At the r²SCAN ΔSCF on r²SCAN+rVV10 geometries level, a surface W atom (bonded to 10 W, and to 2 C and Co of the adsorbate; 0.1 Å below the adsorbate-free surface's top heavy atom) beside intact adsorbed CoCp(CO)2 on clean W(110) (0.88 nm⁻² coverage) (remark: its lab check passed, but had no case like this; at best metastable, as a reacted form is lower) shows an EB(W 4f7/2) (EF = 0, calibrated to one experimental line) of 30.93 eV, a W 4f7/2 relative binding energy (substrate line set to zero) of -0.46 eV, an initial-state component of the W 4f7/2 binding energy shift with respect to the substrate line of -0.42 eV and a W 4f7/2 XPS shift due to final-state effects, measured from the substrate's own peak of -0.04 eV.